Computed values

ordered MoSe1.5Te0.5 (space group P3m1, no. 156) / r²SCAN / mean electron effective mass 0.53 m_e
ordered Cd0.5Zn0.5In2O4 (space group F-43m, no. 216) / PBE / mean electron effective mass 0.16 m_e
Nb2ScLaO8 (space group I-4, no. 82) / PBEsol (remark: doubtful) / mean electron effective mass 4.33 m_e
MnCd5S5Se (space group P3m1, no. 156), under 0.5 GPa / PBE (remark: doubtful: the gap is so narrow that the bands may be inverted) / mean electron effective mass 0.09 m_e
YGa4InN6 (space group Cm, no. 8) / PBEsol / mean electron effective mass 0.14 m_e
ScTaO4 (scandium tantalate) (space group P-4m2, no. 115) / PBE (remark: doubtful) / mean electron effective mass 0.68 m_e
HfZrS4 (space group P4/nbm) / LDA / mean electron effective mass 0.50 m_e
Cu3In2AlO6 (space group C2/m), at 6 GPa / PBE / mean electron effective mass 0.50 m_e